Simulation summary

| compound | space group | system | theory | result |
|---|---|---|---|---|
| KBS2 | R-3c | - | hybrid DFT (HSE06) | computed minimum direct energy gap 3.76 eV; computed band gap including spin-orbit coupling 3.76 eV |
| YZrCo2 | P4/mmm | - | DFT (r2SCAN) | volume per atom 17.9 A^3/atom |
| Cl₈Li₂OsSr | P1̄, No. 2 | - | r²SCAN+rVV10 | net magnetization 0.00 Bohr magnetons per atom |
| NSc₄Si₂ | I4/mmm, No. 139 | - | DFT (r2SCAN) | Bader volume averaged over Sc sites 11.4 Å3; Bader volume averaged over Si sites 33.9 Å3; Bader volume averaged over N sites 13.1 Å3 |
| H₂Ta | Fm3̄m, No. 225 | - | DFT (r2SCAN) | interband part of Im ε(ω) at a photon energy of 0.5 eV 26; interband part of Im ε(ω) at a photon energy of 0.75 eV 17; interband part of Im ε(ω) at a photon energy of 1 eV 16; interband part of Im ε(ω) at a photon energy of 1.25 eV 15; interband part of Im ε(ω) at a photon energy of 1.5 eV 15; interband part of Im ε(ω) at a photon energy of 2 eV 15 |
| Ti2Nb4Ga3C3 | C2/c | - | DFT (r2SCAN) | plasma frequency ω_p 3.47 eV; √⟨v_F²⟩ 4.37 ×10⁵ m/s; λ × ρ_0 20.0 ×10⁻¹⁶ Ω m²; smallest intraband plasma frequency 2.68 eV; maximum plasma frequency 3.82 eV; product of resistivity and electron mean free path along the most favourable axis 17.4 ×10⁻¹⁶ Ω m² |
| Ga₄Ru₂Zr₃ | C2/m, No. 12 | - | DFT (r2SCAN) | 450 nm reflectance 50 %; 550 nm reflectance 52 %; 633 nm reflectance 54 %; 650 nm reflectance 54 % |
| BaBiVO5 | P-1 | - | DFT (r2SCAN) | valence-band separation E_v1 − E_v2 0.48 eV |
| La3Ru2Pd | P4/mmm | 99Ru Mössbauer spectrum | DFT (r2SCAN) | δ(Ru) relative to metallic Ru -0.06 mm/s; eQV_zz(Ru) 0.11 mm/s; V_zz(Ru) 1.36 ×10²¹ V/m²; asymmetry parameter of the electric field gradient at Ru 0.00 |
| AlGa₃Ru₄ | Pmmm, No. 47 | - | DFT (r2SCAN) | σ_abs/V for a small spherical nanoparticle in water at λ = 400–700 nm 23 μm²/μm³; σ_abs/V for a small spherical nanoparticle in water at λ = 700–1350 nm 5.1 μm²/μm³ |
| Ag2CdSnS4 | Pmn21 | - | r²SCAN+rVV10 | electron density-of-states effective mass 0.14 m_0; conduction band effective density of states N_c at 300 K 1.3e+18 per cm³; energy separation between the two lowest conduction bands 1.08 eV; effective mass (holes) 0.79 m_0; hole density-of-states effective mass 1.2 m_0; effective density of states at the valence band edge at 300 K 3.1e+19 per cm³ |
| hexagonal antiperovskite Ba₃NSb | - | - | hybrid DFT (HSE06) | computed band gap E_g 1.43 eV |
| Li2GeSeS2 | Cmc21 | - | DFT (r2SCAN) | conduction-band effective mass 0.80 m_0 |
| AsBaNb | P4/nmm, No. 129 | - | r²SCAN+rVV10 | 450 nm reflectance 42 %; 550 nm reflectance 37 %; 633 nm reflectance 35 %; 650 nm reflectance 35 % |
| Ag₃Br₆I₂Th | C2/m, No. 12 | - | r²SCAN+rVV10 | bare Drude plasma energy 1.26 eV; lowest principal unscreened plasma frequency 1.12 eV; lowest plasmon energy 13.21 eV; solar absorptance of an opaque sample 86 %; VLT (10 nm film) 92 %; hyperbolic bandwidth 0.10 eV |
| sillenite-type Bi₁₂O₂₀V | - | - | r²SCAN+U | plasma frequency ω_p 1.39 eV; √⟨v_F²⟩ 2.25 ×10⁵ m/s; λ × ρ_0 65.5 ×10⁻¹⁶ Ω m² |